Calculated properties

Cl₁₄K₆Tl₃ in P3, trigonal
functional: HSE06 hybrid DFT
theoretical band gap: 1.08 eV